Calculations on a Zn atom (bonded to 3 O; to 4 O without the defect; 1.91 Å from the defect) at an O vacancy holding one H (charge +1; as H on metal; the missing O was bonded to 1 In and 3 Zn; nearest metals Zn at 1.9 Å, Zn at 2.3 Å, In at 2.6 Å, Zn at 2.9 Å and Ga at 3.2 Å) in amorphous InGaZnO₄ quenched at 270 K/ps with HSE06 on r²SCAN geometries (remark: such values missed their lab check; a learned potential made the glass; includes a lasting rearrangement of the glass) yield an electric quadrupole interaction constant C_Q(⁶⁷Zn) of 50.8 MHz.

Calculations on a Zn atom (bonded to 4 O at 1.93 to 2.11 Å) (the higher in coupling of 2 such) in amorphous In-Ga-Zn oxide (In:Ga:Zn = 1:1:2) (defect-free, quenched sample 2) with HSE06 on r²SCAN geometries (remark: such values missed their lab check; a learned potential made the glass; the sign means little, as η is near 1) yield an electric quadrupole interaction constant C_Q(⁶⁷Zn) of 20.2 MHz.

With r²SCAN, we obtain for a Zn atom (bonded to 4 O; 2.45 Å from the defect) at interstitial H (charge -1; as a hydroxyl; nearest metals Zn at 2.5 Å, In at 2.5 Å, In at 2.5 Å, In at 2.7 Å and Zn at 2.9 Å) in amorphous multicomponent oxide with In, Ga and Zn cations in a mole ratio of 4:2:3 (remark: such values missed their lab check; a learned potential made the glass; it may ionize in a larger cell; metals trap two of the electrons, and in HSE06 such forms are almost never as stable as charge +1) an electric quadrupole interaction constant C_Q(⁶⁷Zn) of 27.5 MHz and a quadrupolar asymmetry of 0.57.

Calculations on a Zn atom (bonded to 5 O; 3.85 Å from the defect) at interstitial H (charge -1; as a hydroxyl; nearest metals Zn at 2.2 Å, Zn at 2.4 Å, Zn at 2.4 Å, In at 2.6 Å and Zn at 2.7 Å) in amorphous InZnO_x (In/Zn = 1/3) with r²SCAN (remark: such values missed their lab check; a learned potential made the glass; it may ionize in a larger cell; metals trap two of the electrons, and in HSE06 such forms are almost never as stable as charge +1; includes a lasting rearrangement of the glass) yield an electric quadrupole interaction constant C_Q(⁶⁷Zn) of -12.6 MHz and a quadrupolar asymmetry of 0.85.

With HSE06 on r²SCAN geometries, we obtain for a Zn atom (bonded to 4 O; 3.90 Å from the defect) at an O vacancy (charge 0; the missing O was bonded to 3 In and 1 Ga; nearest metals Ga at 1.6 Å, In at 1.9 Å, In at 2.4 Å, In at 2.4 Å and Ga at 3.5 Å) in amorphous multicomponent oxide with In, Ga and Zn cations in a mole ratio of 2:1:2 (remark: such values missed their lab check; a learned potential made the glass) an electric quadrupole interaction constant C_Q(⁶⁷Zn) of -28.7 MHz.

Calculations on a Zn atom (bonded to 4 O; to 5 O without the defect; 2.62 Å from the defect) at an O vacancy (charge +2; the missing O was bonded to 1 In and 2 Ga; nearest metals Ga at 2.0 Å, In at 2.4 Å, Ga at 2.6 Å, Zn at 2.6 Å and In at 3.2 Å) in amorphous multicomponent oxide with In, Ga and Zn cations in a mole ratio of 1:2:1 with LAK on r²SCAN geometries (remark: such values missed their lab check; a learned potential made the glass; includes a lasting rearrangement of the glass) yield an electric quadrupole interaction constant C_Q(⁶⁷Zn) of -16.8 MHz.

Calculations on a Zn atom (bonded to 3 O at 1.86 to 2.18 Å) in amorphous multicomponent oxide with In, Ga and Zn cations in a mole ratio of 3:1:2 (melt-quench model no. 3, without defects) with LAK on r²SCAN geometries (remark: such values missed their lab check; a learned potential made the glass) yield an electric quadrupole interaction constant C_Q(⁶⁷Zn) of -45.0 MHz.

With r²SCAN with semicore states, we obtain for a Zn atom (bonded to 5 O at 1.93 to 2.24 Å) in amorphous InZnO_x (In/Zn = 1/1) (melt-quench model no. 3, without defects) (remark: such values missed their lab check; a learned potential made the glass) an electric quadrupole interaction constant C_Q(⁶⁷Zn) of -15.5 MHz.

With LAK on r²SCAN geometries, we obtain for a Zn atom (bonded to 4 O; 2.38 Å from the defect) at an O vacancy holding two H (charge +2; as one H on metal and a hydroxyl; the missing O was bonded to 1 In and 3 Zn; nearest metals Zn at 1.9 Å, Zn at 2.2 Å, In at 2.3 Å, Zn at 2.8 Å and Zn at 3.1 Å) in amorphous InZnO_x (In/Zn = 1/5) (remark: such values missed their lab check; a learned potential made the glass) an electric quadrupole interaction constant C_Q(⁶⁷Zn) of 20.5 MHz.

Calculations on a Zn atom (bonded to 5 O; 3.95 Å from the defect) at an O vacancy (charge 0; the missing O was bonded to 2 In, 1 Ga and 1 Zn; nearest metals In at 1.4 Å, Ga at 1.6 Å, In at 2.5 Å, Zn at 2.6 Å and Ga at 3.7 Å) in amorphous In-Ga-Zn oxide (In:Ga:Zn = 1:3:2) with HSE06 on r²SCAN geometries (remark: such values missed their lab check; a learned potential made the glass; the sign means little, as η is near 1) yield an electric quadrupole interaction constant C_Q(⁶⁷Zn) of 8.2 MHz.

Calculations on a Zn atom (bonded to 4 O at 1.95 to 2.03 Å) in amorphous multicomponent oxide with In, Ga and Zn cations in a mole ratio of 2:1:1 (melt-quench model no. 1, without defects) with r²SCAN with semicore states (remark: such values missed their lab check; a learned potential made the glass) yield an electric quadrupole interaction constant C_Q(⁶⁷Zn) of -21.2 MHz.